Calculated properties

According to AM05, Ba4 Hf1 O8 Zr1 in Cmmm (remark: doubtful: it includes the strain energy of another functional's geometry) has an alloy formation enthalpy from the I4/mmm parent compounds Ba2ZrO4 and Ba2HfO4 of -0.112 meV atom⁻¹.